Calculated properties

| crystal | case | method | remark | binding energy with respect to atomic S (positive = exothermic binding) at E_F = E_V of amorphous InGaZnO4 [eV] | sulfur binding energy (positive when bound, relative to the free atom) for a midgap Fermi level in amorphous InGaZnO4 [eV] |
|---|---|---|---|---|---|
| oxygen-vacancy–sulfur complex near the interface of an amorphous Al2O3 film on amorphous InGaZnO4 | at a depth of 0.2 Å in amorphous InGaZnO4 from interface 1 | DFT-HSE06 | one site in one model; a lower structure may be missing; includes a wider rearrangement of the stack; not checked against measurements | 6.50 | 3.88 |